Calculated properties

Within BLYP, BaSrAu4Sn4 in P4mm (remark: doubtful: the k-mesh, or the interpolation on it, may be too coarse) is found to have an electronic DOS in a window of about ±0.2 eV centered on the Fermi energy of 0.470 states/eV per atom. Within LDA+SOC, cubic BaPdZn3 in Pm-3m is found to have an electronic DOS in a window of about ±0.2 eV centered on the Fermi energy of 0.541 states/eV per atom. monoclinic HfZr2STe5 in Cm (biaxially strained by +0.5% in the (001) plane) was studied in r2SCAN+rVV10, where its electronic DOS in a window of about ±0.2 eV centered on the Fermi energy equals 0.174 states/eV per atom. Within LDA, rhombohedral Ag5Sn in R32 is found to have an electronic DOS in a window of about ±0.2 eV centered on the Fermi energy of 0.276 states/eV per atom.